DFT (r2SCAN) predicts that an O atom (bonded to 1 In and 2 Ga; 2.83 Å from the defect) at an O vacancy (charge 0; the missing O was bonded to 1 In and 2 Ga; nearest metals In at 1.3 Å, Ga at 1.6 Å, In at 3.5 Å, Ga at 3.5 Å and Ga at 3.5 Å) in a-InGaO (In:Ga = 1:1) (remark: such values missed their lab check; a learned potential made the glass; includes a lasting rearrangement of the glass) has a quadrupole coupling C_Q of ¹⁷O of 5.61 MHz and a field-gradient asymmetry η of 0.35.

r2SCAN molecular dynamics gives one impact of a neutral 25 eV H atom on Si3N4 (amorphous, rearranged, with NH2 and NH) (normally incident, aim offset 0.1 Å from the highest Si atom, line passing H (0.7 Å above the top) at 0.60 Å and N (at the top) at 0.66 Å, slab 0 K, depth origin at the host's highest atom, increasing downward, negative above) (remark: one trajectory, not a mean; a learned potential made the glass) a depth of the projectile (at 5.9 fs) of 0.22 Å, a depth of the projectile (at 7 fs) of 0.73 Å, a depth of the projectile (at 11.2 fs) of 1.64 Å, a depth of the projectile (at 15.5 fs) of 2.13 Å, a depth of the projectile (at 15.7 fs) of 2.12 Å and a depth of the projectile (at 18.1 fs) of 1.20 Å.

PBEsol on r2SCAN+rVV10 geometries predicts that a slab model of the orthorhombic Pca21 HfO2 (011) surface (free-standing, 8 cation layers) (polar axis [001], positive face: F⁻ added, negative face: O → F, 1 each per 37 Å²) (remark: not checked against measurements; the bare film is only metastable) has an energy change from the bare film (per pair of charges put on the faces, taking up HF and giving off H2O, negative if favorable) of -3.706 eV.

r2SCAN+rVV10 predicts that a loss peak (mostly the bend of OH bonded to Si) in the infrared difference spectrum (after less before, reacting groups only, field normal to the surface, 20 cm-1 line width) of the step Si-O-H* + HfCl4 → Si-O-HfCl3* + HCl (earlier: SiCl4 binds at O-H and loses Cl as HCl, then H2O replaces the grafted group's Cl with OH, releasing HCl (three times)) on SiO2(101) (α-cristobalite, 4.9 single silanols/nm²) (1.6 nm² per periodic cell) (remark: not checked against measurements; the product may have lower forms) has an infrared intensity lost (per cell, as that of one line of the same height) of 22 km/mol.

LAK on r2SCAN geometries predicts that an O atom (bonded to 2 In and 2 Ga at 1.82 to 2.29 Å) in a-InGaO (In:Ga = 1:2) (defect-free, melt-quenched sample 6) (remark: such values missed their lab check; a learned potential made the glass) has a quadrupole coupling C_Q of ¹⁷O of -2.23 MHz.

DFT (r2SCAN) predicts that Ni-doped Σ7 (321)[-111] symmetric tilt grain boundary in fcc Rh (Rh substitutional site, 3.4 Å off the boundary plane, 1 solute/0.81 nm²) (remark: this method missed its lab check) has a segregation energy from a substitutional site in bulk Rh (negative if bound) of -0.04 eV.

DFT (r2SCAN) predicts that vacancy-mediated Sn diffusion in ZrSi2 (Cmcm, #63) (Si-site substitution with a V_Si partner, c < a < b setting) (remark: not checked against measurements) has a solute-vacancy binding energy (positive if they attract) of 0.04 eV.

rev-vdW-DF2 gives an ordered monolayer of the phosphonic acid C7H9O3P (R-PO(OH)2 → RPO3H* + H*, R = benzyl, H* on a surface anion) on bare rutile TiO2(110) (grafting density 2.61 molecules/nm², 1 per simulation cell) (remark: this kind of calculation missed its lab check; sensitive to the slab's thickness) a monolayer thickness (from the uncoated surface's top atom to the molecules', not counting H) of 5.6 Å.

r2SCAN-D4/SMD//B3LYP-D4 gives acid hydrolysis of the Si–N bond in the silicon nitride cluster model Si(NHSiH3)(OH)2-NHSiH3 by H3O⁺ in aqueous solution (3 additional explicit H₂O, etchant at 1 mol L⁻¹, associative reaction path) (remark: this method missed its lab check; in ωB97M-V/SMD it lies below a neighboring minimum, so is no barrier from that side) a Gibbs energy of the second transition state relative to the separated reactants (H transfer, 25 °C) of 23.4 kJ/mol.

DFT (r2SCAN) gives In_Ta in a-Ta75Si25 (unweighted average over sites) (remark: not checked against measurements; a learned potential made the glass; only 2 sites gave a value; sites were chosen for an easy hop of the host's atom) a binding energy to a neighbouring Ta vacancy (positive if they attract) of 0.32 eV.

DFT (r2SCAN) gives interstitial Ni in amorphous ZrSiO4 (for q = +2, averaged over cells with only the lowest-energy site of each counted) (remark: a learned potential made the glass) a Bader charge of Ni of 1.31 e and a net spin moment of 2 μB.

r2SCAN+rVV10 gives an Al atom (in C5H12AlO; bonded to O and 2 C, and to 2 Ta of the surface) of reacted AlMe2(OiPr) (split into C5H12AlO (on Ta) and H (on Ta)) on bare (110)-oriented tantalum surface (adsorbed at an areal density of 0.81/nm²) (remark: other products may be lower) a bond length Al-O of 1.90 Å, a shortest bond length Al-C of 1.96 Å, a longest bond length Al-C of 2.23 Å, a shortest bond length Al-Ta (to the surface) of 2.64 Å, a longest bond length Al-Ta (to the surface) of 3.10 Å and a height above the adsorbate-free surface's top heavy atom of 2.3 Å.

rev-vdW-DF2 gives the elementary step HCOOH* → HCOO* + H* on CH2CHCHCH2-covered Ru(0001) with 2.0 preadsorbed CH2CHCHCH2 per nm² (slab cell with a surface area of 1.02 nm²) a O-H distance in the transition state (breaking bond) of 1.32 Å, a magnitude of the transition state's imaginary frequency (rigid slab) of 1019 cm-1, a net Bader charge on the adsorbate in the transition state of -0.41 e and a zero-point correction to the forward barrier of -0.16 eV.

TASK on r2SCAN+rVV10 geometries predicts that a shorted capacitor of polar (Pca21) Hf0.5Zr0.5O2 (001) on Ti-ended TiN(111) and under Ta-ended TaN(111) (8 cation planes thick, ordered alloy, rock-salt TiN and rock-salt TaN strained to fit the film, abrupt single-domain model, polarization counted from cubic fluorite) (remark: not checked against measurements; an electrode reconstructed) has a difference between the polarities in the two interfaces' mean electron barrier (polarized up minus down) of 0.85 eV.

r2SCAN-D4/SMD//B3LYP-D4 predicts that the aqueous cleavage of the Si-O bond of SiF3-OHf(OH)3 (a cluster model of a silicate of Hf) by water (3 further explicit waters, in pure water, associative path) (remark: this method missed its lab check; the metal has fewer neighbors than in many solids, so may react far more easily than its film; the metal may hold too few waters; forms with a further bridge, which can be much lower, were left out) has a Gibbs energy barrier at 25 °C (largest rise from the reactants or any minimum reached first) of 44.9 kJ/mol and a log10 of the Eyring rate per bond in s⁻¹ (25 °C, in pure water) of 4.9.

hybrid DFT (HSE06) gives a P antisite on the In site (P_In) in zinc blende InP (F-43m, #216) (charge +1, spin 1/2, about C3v symmetry, nucleus: In with 4 P at 2.56 Å, 6.46 Å from the atom with the most spin, mean of 3 alike) (remark: its structure isn't quite that of the measured centre; the isotropic part lacks core polarization) an isotropic ¹¹⁵In hyperfine coupling a of 42.0 MHz and an axial ¹¹⁵In hyperfine coupling b (A∥ = a + 2b) of 2.40 MHz.

r2SCAN+rVV10 gives the short-circuited CoSi2/o-Hf0.5Zr0.5O2/CoSi2 heterostructure (polar Pca2_1 phase, Si-terminated electrodes, all layers (001)-oriented) (8 cation planes thick, ordered alloy, fluorite-type CoSi2 strained to fit the film, abrupt single-domain model, polarization counted from cubic fluorite, with 1/2 H added for each outermost cation at its top interface, polarized away from the top interface) (remark: not checked against measurements; the electrode is strained by up to 5.1%) a shift of the top interface's electron barrier from the stoichiometric interface's of -0.16 eV.

DD-r2SCAN predicts that a Ni-for-La substitution (Ni_La) in A-La2O3 (spin state with total moment 3 μB for defect charge 0 and 2 μB for defect charge -1) (remark: such values missed their lab check) has a vertical emission energy if radiative (electron capture at charge 0) of 2.60 eV and a vertical photoionization energy (electron release from charge -1) of 5.40 eV.

r2SCAN + T-matrix and Boltzmann transport predicts that a Cl-for-C substitution (Cl_C) in zinc blende SiC (net charge +2, 1 unpaired e⁻, 1E20 defects/cc, free-carrier scattering omitted) (remark: this method missed its lab check on dopants that give free carriers; the defect's scattering is probably a little low; leaves out scattering by the defect's spin or reorientation) has a mean phonon-defect scattering rate from the force-constant change alone (2 THz) of 0.17 ns⁻¹, a mean phonon-defect scattering rate from the force-constant change alone (3 THz) of 1.2 ns⁻¹, a mean phonon-defect scattering rate from the force-constant change alone (4 THz) of 5.9 ns⁻¹, a mean phonon-defect scattering rate from the force-constant change alone (6 THz) of 220 ns⁻¹, a mean phonon-defect scattering rate from the force-constant change alone (8 THz) of 110 ns⁻¹ and a mean phonon-defect scattering rate from the force-constant change alone (12 THz) of 100 ns⁻¹.

TASK on r2SCAN geometries gives 4H-SiC (P63mc) at a substitutional Sb doping level of 3.8×10²⁰/cm³ (0.781% of C lattice sites) (neutral dopant in a periodic supercell, hexagonal site with 4 Si neighbors, undoped r2SCAN lattice parameters, 3m site symmetry, without SOC) (remark: not checked against measurements; another form is close in energy, and other methods may prefer it) a shift on doping of the lowest level into which the conduction band edge splits of -0.294 eV, a spectral weight of the lowest level into which the conduction band edge splits of 23 %, a shift on doping of the second-lowest level into which the conduction band edge splits of 0.001 eV and a spectral weight of the second-lowest level into which the conduction band edge splits of 72 %.

ωB97M-V/SMD//B3LYP-D4 gives the aqueous cleavage of the Si-Si bond of Si(OH)-Si at a corner of a ten-atom cage cut from silicon and capped with H, as on a (111) face (a cluster model of silicon) by HF2⁻ with NH4⁺ (3 further explicit waters, etchant at 1 mol/L, its parts already together, associative path) (remark: this method missed its lab check) a Gibbs energy barrier at 25 °C (largest rise from the reactants or any minimum reached first) of 75.5 kJ/mol and a log10 of the Eyring rate per bond in s⁻¹ (25 °C, 1 mol/L of preassociated etchant) of -0.4.

HSE06 on r2SCAN geometries predicts that manganese-doped 4H-SiC (P6_3mc) containing 3.0×10²¹ cm⁻³ of substitutional Mn_Si (6.25% of that sublattice) (periodically repeated neutral dopants, k site coordinated by 4 C, r2SCAN lattice constants of the pristine host, site symmetry 3m, no SOC) (remark: not checked against measurements; another form is close in energy, and other methods may prefer it) has a theoretical mean energy of the lowest majority-spin impurity band in the gap (above the valence band edge) of 1.13 eV, a theoretical bottom of the lowest majority-spin impurity band in the gap (above the valence band edge) of 0.87 eV, a theoretical top of the lowest majority-spin impurity band in the gap (above the valence band edge) of 2.13 eV, a filling of the lowest majority-spin impurity band in the gap of 89 %, a share on Mn of the lowest majority-spin impurity band in the gap of 48 % and a share on Mn's neighbors of the lowest majority-spin impurity band in the gap of 30 %.

rev-vdW-DF2 gives an ordered monolayer of the carboxylic acid C3H6O2 (R-COOH → RCOO* + ½ H2, R = ethyl) on bare (111)-oriented iridium surface (grafting density 3.93 molecules/nm², 1 per simulation cell) a mean number of bonds to the surface of 2 per molecule and a mean bond length from the molecule's O to the surface's Ir of 2.12 Å.

r2SCAN on HSE06 geometries predicts that the Hf–Hf complex (Hf_Al–Hf_Al) in alpha-Al2O3 (charge 0, spin 1, about Ci symmetry, nucleus: O with 2 Al at 1.77 to 1.86 Å and 2 Hf at 2.07 to 2.11 Å, 2.07 Å from the atom with the most spin, mean of 2 alike) (remark: the ground state is unsure) has a net spin on the atom (in its Voronoi cell) of 0.110 electrons.